crystal & space group & case & method & remark & result & experiment \\
\hline
Ga1 K1 Pb1 S4 & I$\bar{4}$ & - & PBEsol+D3(BJ) & doubtful & hole mass (harmonic mean over directions) 1.978 m_e & - \\
Al3 Mn1 & P4$_2$/mnm & (001) in-plane biaxial strain of -0.8% & DFT-PBEsol & - & lattice constant a 6.149 Å; lattice constant c 6.679 Å; density 3.574 g/cm³; mean distance to the nearest neighbour 2.397 Å; shortest distance from Mn to its first shell of neighbours 2.382 Å; longest distance from Mn to its first shell of neighbours 2.488 Å & unstrained Al3 Mn1 (phase not stated): density = 3.896 g/cm³ (X-ray) \\
Ge2 Se1 Te1 & Cm & (001) in-plane biaxial strain of +3% & r²SCAN0 & - & calculated smallest direct gap 1.753 eV & - \\
Cl5 Mn1 Tl3 & I4/mcm & - & DFT-PBEsol & - & net magnetic moment 0.56 μB/atom & - \\